Simulation summary

gas-phase reaction La(tBu)3 → La(tBu)2 + tBu by a collision-limit estimate on PBE0-D3(BJ) (remark: not checked against measurements) -> log10 k_∞ (s⁻¹), upper bound, 200 °C -4.3, log10 k_∞ (s⁻¹), upper bound, 300 °C 0.0, log10 k_∞ (s⁻¹), upper bound, 400 °C 2.9
H-Si(111) surface with each top Si atom singly terminated, etch step (*Si)GeH(OH)2 → *Si(OH) + GeH(OH)(g) (GeH(OH) leaving), in-plane cell area of 1.15 nm² by r2SCAN+rVV10 (remark: its k-points omit Γ, so the gap may be too wide) -> highest occupied level of the slab relative to the vacuum level before reaction -5.11 eV, slab LUMO energy vs. vacuum before the reaction step -3.68 eV, E_HOMO of the reacted slab (E_vac = 0, any gas product removed) -4.98 eV
wurtzite AlN with O on 6.25% of the anion sites and compensating vacancies on 2.08% of the cation sites, (0001) film at +3% biaxial strain, Al47N45O3 cell by LDA (remark: not checked against measurements) -> basal-plane static dielectric constant at fixed strain 8.34, ε_33^S (static) 10.93
clean monoclinic WO3(001), ordered monolayer of the amine C10H6F17N (R-NH2 → RNH2*, R = 1H,1H,2H,2H-perfluorodecyl), 1.84 molecules/nm², 1 per cell by rev-vdW-DF2 (remark: this kind of calculation missed its lab check; such tilts were far too large) -> cant angle of the chains from the surface normal 63 °
monoclinic ZrO2 in P21/c, interstitial H next to interstitial O, charge +1, at a 3-fold site of O, C1 symmetry, local vibrational mode: the 2nd highest of 3, shared by the defect's O and H by r2SCAN -> kinetic energy distribution (KED) fraction for the O atom in the defect 0.43, fractional contribution to the kinetic energy of the mode from one oxygen atom located 1.48 Å from the defect oxygen 0.42, kinetic energy distribution (KED) fraction for the H atom in the defect 0.12
amorphous In-Ga-Zn oxide (In:Ga:Zn = 2:3:1), H atom (of a hydroxyl; nearest O at 1.003 and 1.65 Å; its O has Ga at 1.90 Å (which has 4 O), Ga at 1.98 Å (3 O)) at interstitial H (charge -1; as a hydroxyl; nearest metals Ga at 2.5 Å, Ga at 2.7 Å, In at 2.8 Å, In at 3.0 Å and Ga at 3.2 Å) by HSE06 on r2SCAN geometries (remark: such values missed their lab check, which had only other elements; a learned potential made the glass; it may ionize in a larger cell; metals trap two of the electrons, and in HSE06 such forms are almost never as stable as charge +1) -> C_Q (e²qQ/h) of ²H 0.193 MHz, quadrupolar asymmetry 0.07
perovskite SrTiO3, (001) film clamped to the lattice of BaSnO3, space group Ima2, pseudocubic axes a ≤ b by LDA (remark: the same calculation in PBEsol on the r2SCAN+rVV10 structure missed its lab check) -> ε_∞,aa 5.07, ε_∞ along b 5.07, cc component of the high-frequency dielectric tensor ε_∞ 5.54
prereaction complex for the insertion TaF5(g) + SiCl2(g) → Ta(SiCl2F)F4(g), in the singlet electronic state by r2SCAN-D4//ωB97X-D3(BJ) (remark: not checked against measurements) -> ΔH(298 K) relative to separated reactants -69.2 kJ mol⁻¹